Simulation summary

Crystal, Space group, Case, Functional, Remark, Result
one N2 molecule on suspended graphene containing a double vacancy whose 4 edge atoms are replaced by N, -, -, r2SCAN+rVV10, "the gas bonds to the opening on its way, and may stay there; the molecule splits and forms again on the way", change in zero-point energy on going from the free gas to the transition state for passing through 0.052 eV
interstitial O near the interfaces of the Hf0.5Zr0.5O2/SiO2 stack on Si(001), -, "1.5 Å into the amorphous SiO2 from interface 2, the first interface of SiO2 with Hf0.5Zr0.5O2, bonded to 1 O + 1 Si at charge 0, bonded to 2 Si at charge -2, Fermi level at the VBM of Si, against O2 molecules", HSE, one site in one model; not converged with the cell's size; not checked against measurements, defect formation energy E_f for q = -2 0.03 eV
bare (100)-oriented germanium surface with asymmetric dimers in a primitive (2×2) pattern, -, "Cl atom (in Cl3Ti; bonded to Ti; Cl-Ti 2.17 Å) of the adsorbed product of the step TiCl4 → TiCl3* + Cl*, coverage = 0.78/nm2", r2SCAN on r2SCAN+rVV10 geometries, the product may have lower forms, initial-state Bader charge of Cl (no core hole) -0.50 e
"(110)-oriented AlAs surface, otherwise free of adsorbates", -, "reaction H* + H* → H2(g) (recombinative desorption) at two bonded surface atoms (Al-H and As-H), 1.36 nm² supercell", r2SCAN+rVV10, -, "change in outward dipole moment per cell from the initial surface to the transition state 0.00 e Å; outward dipole moment change Δμ per cell after the reaction step, relative to the surface before it, excluding any gas-phase product 0.03 e Å"
bond scission step SiH3N(CH3)2* → SiH2N(CH3)2* + H* on the Co/Si-terminated (100) facet of CoSi at an initial coverage of 8.5 Cl* per nm², -, surface cell area 1.17 nm², rev-vdW-DF2, "this method missed its lab check on clean surfaces' barriers; the surface itself rearranges; the layer rearranges into a higher form than its reference, and a lower one may exist", activation energy from the adsorbed reactant 0.70 eV
interstitial Zn near the interface of amorphous SiO2 on amorphous InGaZnO4 (model 2), -, "3.9 Å into the amorphous SiO2 from interface 2, bonded to 3 O at charge +2, unbonded at charge 0", HISS, one site in one model; not converged with the cell's size; its depth differs with its charge; the same calculation in HSE06 missed its lab check, "effective correlation energy U (negative for negative-U behavior), charge state +1 -0.77 eV"
amorphous AlOF model, -, "ligand transfer F* + BBr3 → Br* + BFBr2, which hands Br to a top Al atom (originally bonded to 4 F and 2 O), 1.39 nm² surface cell", HSE06-D3(BJ)//r2SCAN+rVV10, r2SCAN+rVV10 missed its lab check on barriers; a lower path may exist; one site of one small amorphous model; the saddle may be that of another motion; the starting site has a lower form, Ea from the adsorbed state 1.05 eV; ETS relative to the separated reactants 0.33 eV; backward barrier from the adsorbed product state 0.33 eV
O vacancy with 2 added H atoms near the amorphous ZrO2/amorphous SiO2 interface, -, "1.2 Å deep in a-ZrO2, measured from interface 1", HSE, one site in one model; the defect moves or rebonds away from this site; a lower structure may be missing; the passivant doesn't stay bonded at the defect; a nearby site is lower; a lower state of another sort isn't counted; not checked against measurements, "ΔE_pass relative to H2 molecules, EF at mid-gap of a-ZrO2 (negative = exothermic) -0.41 eV"
"substrate-free Hf0.5Zr0.5O2 film with a thickness of 8 cation layers, cut parallel to the (101) plane of the polar Pca21 crystal", -, "[001] polar axis, Hf and Zr on alternating atomic planes, HF adsorbed on both surfaces at 1 per 37 Å² each", HSE06 on r2SCAN+rVV10 geometries, not checked against measurements; it may have no barrier to the lower form; sensitive to the arrangement of H; only metastable, vacuum level on the side the polarization points toward minus that on the opposite side -2.38 eV
sapphire (alumina), -, "Mg atom occupying an Al lattice site paired with a Hf atom occupying an Al lattice site (Mg_Al–Hf_Al), charge +1, spin 1/2, about C1 symmetry, nucleus: Al with 6 O at 1.85 to 1.96 Å, 1.94 Å from the atom with the most spin", DD-PBE0 on HSE06 geometries, -, e²qQ/h of ²⁷Al 4.33 MHz; Voronoi spin population of the atom -0.005 electrons
zinc-blende GaAs, F-43m, "interstitial Ta, in its lowest form at each charge", DD-r2SCAN, -, (2+/1+) defect level above the top of the valence band 0.87 eV; pressure coefficient of ε(+2/+1) − EV -17 meV/GPa; ∂(E_CBM − ε(+2/+1))/∂P 131 meV/GPa
titanium disilicide, Cmcm, "free-standing [001] nanowire (d = 1.51 nm), Ti15Si30 per period, 45 atoms in total", r²SCAN, "magnetic here, unlike the bulk, perhaps spuriously", "mean change in bond length after relaxation, relative to the as-cut structure -0.4 %; maximum transverse internuclear separation d_max in the wire 14.4 Å"
Sn on Ga's site with added H near the interface of amorphous Al2O3 on β-Ga2O3(-201), -, 2.3 Å from interface 1 on the β-Ga2O3 side, HISS, one site in one model; its depth differs with its charge; not checked against measurements, binding energy (positive if bound) relative to a free H atom (Fermi level at the VBM of β-Ga2O3) 5.67 eV; binding energy (positive if bound) relative to a free H atom (Fermi level at mid-gap of β-Ga2O3) 2.99 eV; binding energy (positive if bound) relative to a free H atom (Fermi level at the CBM of β-Ga2O3) 0.31 eV
"isolated Y atom on pristine W2N(001) (tetragonal, prototype β-Mo2N)", -, -, rev-vdW-DF2, "the surface is metastable, as it has a lower form", "closest N separation at the diffusion saddle point (lowest-barrier hop) 2.73 Å; Δz from the clean surface's topmost atom, at the saddle point of the hop with the lowest activation energy 2.01 Å; Bader charge at the saddle point for the most favorable hop 1.06 e; adatom local spin magnetic moment, magnitude, by Hirshfeld analysis at the saddle of the minimum-barrier hop 0.00 μ_B"
"Nb(110) surface carrying 4.3 adsorbed fluorine atoms per nm², with no termination before adsorption", -, "reaction HF(g) → F(surface) + 1/2 H2(g), 0.92 nm² surface cell", rev-vdW-DF2//r2SCAN+rVV10, r2SCAN+rVV10 missed its lab check, "avg. reaction energy, zero to current coverage -2.05 eV"
CuCl (110), -, "reaction Cu* + Cl* + dmpe(g) → Cu vacancy + CuCl(dmpe)(g) (dmpe = 1,2-bis(dimethylphosphino)ethane) at a top Cu atom (originally bonded to 3 Cl), 1.60 nm² surface cell", rev-vdW-DF2//r2SCAN+rVV10, "not checked against measurements; the whole slab distorted, so it may not be the real surface", overall ΔE per removed atom -0.10 eV
alpha-quartz silica, P3_221, "Zr atom occupying a Si lattice site paired with a B atom occupying a Si lattice site (Zr_Si–B_Si), spin-1/2 center with charge 0 and roughly C1 symmetry", DD-PBE0 on HSE06 geometries, -, total spin-up minus spin-down population of the B atoms -0.02 electrons; total spin-up minus spin-down population of the O atoms 1.02 electrons; total spin-up minus spin-down population of the Si atoms 0.00 electrons; total spin-up minus spin-down population of the Zr atoms 0.00 electrons
"hydroxylated wurtzite ZnO(0001), with 5.6 bridging OH per nm²", -, "Si atom (in C3H9Si; bonded to 3 C, and to O of the surface) of reacted SiHMe3 (split into C3H9Si (on O) and H (on Zn)), coverage 0.92 per nm²", r2SCAN ΔSCF on r2SCAN+rVV10 geometries, "its lab check passed, but had no case like this; the slab has an unscreened polarization field; the slab's own field lowers the top's lines by roughly 0.2 eV against the substrate's; other products may be lower", binding energy Eb of the silicon 2p3/2 level with respect to the vacuum level of the surface without adsorbates (calibrated to one measured line) 103.45 eV
polar orthorhombic (Pca21) HfO2 with Sc on 6.25% of the cation sites and compensating vacancies on 1.56% of the O sites, -, "(111) film at +2% biaxial strain, one quasi-random Hf30Sc2O63 cell, uniform polarization reversal through the tetragonal structure", r2SCAN+rVV10, not checked against measurements, "activation barrier for ferroelectric switching 53.7 meV per formula unit; ΔE between final and initial polarization states, E_final − E_initial, with dopants kept on their original sites 8.1 meV per formula unit; spontaneous polarization Ps (half the switched charge along c) 45.2 μC/cm²; spontaneous polarization along the film normal 25.6 μC/cm²"
"SiF4(ads) → SiF3(ads) + F(ads) on RhSi(011) (MnP structure, b < a < c), Si termination, Si precoverage 15.2 nm⁻²", -, surface cell area 1.58 nm², optB88-vdW//rev-vdW-DF2, the same calculation in rev-vdW-DF2 missed its lab check on clean surfaces' barriers; it binds differently on the clean surface, "transition-state energy relative to that on the clean surface, both referenced to the gas phase 0.11 eV"
short-circuited Mo(110)/Hf0.5Zr0.5O2(001)/Mo(110) capacitor with a polar Pca2_1 film, -, "8 cation monolayers, chemically ordered alloy, epitaxially strained bcc Mo, ideal abrupt monodomain, nonpolar reference cubic fluorite, Ti substituted for the electrode metal in the plane next to the film at the top interface", PBEsol on r2SCAN+rVV10 geometries, not checked against measurements, energy of the up-polarized state relative to the down-polarized state 0.57 J m⁻²
wurtzite AlN, P63mc, "Ga on Al's site next to interstitial N, charge +1, spin 1, about Cs symmetry", HSE, -, total spin-up minus spin-down population of the Al atoms 0.12 electrons; total spin-up minus spin-down population of the Ga atoms 0.03 electrons; total spin-up minus spin-down population of the N atoms 1.85 electrons
rutile (titanium dioxide), -, "Cr atom occupying a Ti lattice site (Cr_Ti), charge 0, spin 1, about C2 symmetry, nucleus: Cr with 6 O at 1.76 to 2.08 Å, part of the defect and with the most spin", HSE, -, Voronoi spin population of the atom 2.026 electrons; integrated s spin density inside the atomic PAW sphere 0.018 electrons; p-orbital spin population in the atom's PAW sphere 0.021 electrons; d contribution to the site's PAW-sphere spin magnetisation 2.013 electrons
"three-step thermal ALD of ruthenium on the Ru(10-11) surface with a Ru(C6H6)(1,3-CHD)–O2–H2 pulse sequence", -, "doses: 10 Pa for 2 s then 100 Pa for 10 s then 100 Pa for 10 s, with 5 s purges, chd: 1,3-cyclohexadiene", a mean-field microkinetic model on rev-vdW-DF2 (worse than guessing on published processes), "this model missed its lab check; the model has no sink for the precursor's carbon, so any that stays limits growth; saturation is unsure, as dense layers rebuild the surface; rests on which adsorbates are assumed to crowd each other; the precursor may go on decomposing, so the real window may end far lower; the film may be impure; the window has gaps", minimum ALD-window substrate temperature (50–400 °C scanned) 100 °C
a shorted capacitor of tetragonal (P4mm) PbZr0.5Ti0.5O3 (001) between V(001) electrodes, -, "16 cation planes thick, ending in (Zr,Ti)O2 below and PbO above, ordered alloy, bcc V strained to fit the film, single domain, polarized toward the top interface, at the interface that the polarization points toward", r2SCAN+rVV10, not checked against measurements; the electrode is strained by up to 5.3%, areal number density of film O to electrode V contacts 3.1 per nm²; closest O(film)···V(electrode) contact 1.96 Å; interatomic distance averaged over O(film)···V(electrode) contacts 1.96 Å; areal number density of film Pb to electrode V contacts 18.9 per nm²; closest Pb(film)···V(electrode) contact 2.69 Å; interatomic distance averaged over Pb(film)···V(electrode) contacts 3.05 Å
cubic zinc selenide, -, "P atom occupying a Se lattice site (P_Se), total magnetization (μB): 1 for q = 0, 0 for q = -1", HSE, such energies were too low in their lab check, "Eem for electron capture at q = 0 (vertical, if radiative) 1.70 eV; E_abs for hole photoemission to the valence band from q = 0 (vertical) 0.72 eV"
orthorhombic-phase (100) Hf0.5Zr0.5O2 on top of a-SiO2, -, Zr atom (bonded to 1 H at 2.03 Å and 6 O at 2.07 to 2.50 Å; bonded to the added H; 1.4 Å into the orthorhombic Hf0.5Zr0.5O2 from the interface) at an O vacancy with added 2 H (charge +2; 0.7 Å into the amorphous SiO2 from the interface) in a stack, r2SCAN ΔSCF on HSE06 geometries, atoms' shifts narrowly missed their lab check; one small model of the interface; the alloy is an ordered stand-in; includes a wider rearrangement of the stack, Zr 3d core-level shift (CLS) referenced to the same atom in the defect-free cell 0.45 eV
bare Ta(110), -, "ordered monolayer of the phosphonic acid C4H11O3P (R-PO(OH)2 → RPO3* + H2, R = butyl), 5.21 molecules per nm², 2 per cell", rev-vdW-DF2, this kind of calculation missed its lab check; such changes were mostly too negative, Φ_coated − Φ_uncoated -2.93 eV
terbium-doped tetragonal HfO2 (space group P42/nmc) with Tb on 6.25% of its cation sites and compensating vacancies on 1.56% of its O sites, -, "fully relaxed Hf30Tb2O63 supercell, one special quasi-random structure", r²SCAN, not checked against measurements; the tetragonal cell has distorted in this method, shortest lattice parameter of the pseudocubic cell 5.097 Å; median of the three pseudocubic lattice parameters 5.103 Å; longest pseudocubic lattice constant 5.212 Å
strontium-doped tetragonal Hf0.5Zr0.5O2 (space group P42/nmc) with Sr on 6.25% of its cation sites and compensating vacancies on 3.12% of its O sites, -, "lattice-matched to the polar phase's (111) plane under +2% biaxial strain, own minimum-energy orientation, cation disorder from a single Hf15Zr15Sr2O62 SQS", HSE06 on r2SCAN+rVV10 geometries, "not checked against measurements; the tetragonal cell is distorted, and is tetragonal only on average", "offset of the highest occupied level from that of the polar Pca2_1 film, aligned at the anions 0.03 eV; conduction band minimum relative to that of the polar Pca21 film (aligned at the anions) 0.30 eV"
amorphous In-Ga-Zn-O (In:Ga:Zn = 5:1:6), -, "In atom (bonded to 6 O at 2.10 to 2.25 Å), undefected host, quenched structure no. 6", HSE06 on r2SCAN geometries, "such values missed their lab check, which had only other elements; a learned potential made the glass; the sign means little, as η is near 1", quadrupole coupling constant C_Q of ¹¹⁵In -147 MHz
one extra Y atom in phosphosilicate glass whose P:Si atomic ratio is 1:8, -, "total charge +1, EF halfway between the band edges, sample mean over cells with the metal at each cell's lowest-energy site", r2SCAN+rVV10 on r2SCAN geometries, not checked against measurements; the glass is a bond-switching model, incorporation energy with respect to bulk Y -3.79 eV; incorporation energy relative to an isolated Y atom -8.12 eV